Computed values

With DFT (PBEsol), we obtain for Zn<sub>2</sub>STe (P3m1) (-1.5% uniaxial strain along [1-100]) a ⟨ε<sub>⊥</sub>⟩ of 0.435 %. Calculations on Hf<sub>3</sub>Si<sub>3</sub>N<sub>8</sub> (R3) (+1.5% uniaxial strain along [0001]) with DFT (PBE) yield a ⟨ε<sub>⊥</sub>⟩ of -0.437 %. Calculations on CdSiMoO<sub>6</sub> (P312) (+1.2% uniaxial strain along [1-100]) with DFT (PBEsol) yield a ⟨ε<sub>⊥</sub>⟩ of -0.447 %. Calculations on AgCuTa2O6 (R32) (+1% uniaxial strain along [0001]) with DFT (PBEsol) yield a ⟨ε<sub>⊥</sub>⟩ of -0.334 %. With DFT (PBEsol), we obtain for PtNi3Al4 (R3) (-1% uniaxial strain along [0001]) a ⟨ε<sub>⊥</sub>⟩ of 0.334 %. With DFT (PBEsol), we obtain for B4 magnesium oxide (-0.8% uniaxial strain along [11-20]) a ⟨ε<sub>⊥</sub>⟩ of 0.365 %. Calculations on Mg2ZrTiS6 (R3) (-2% uniaxial strain along [11-20]) with DFT (PBE) yield a ⟨ε<sub>⊥</sub>⟩ of 0.639 %. Calculations on RuCuAl<sub>4</sub> (P2<sub>1</sub>/m) (-3% uniaxial strain along [001]) with DFT (PBEsol) (remark: doubtful) yield a ⟨ε<sub>⊥</sub>⟩ of 1.171 %.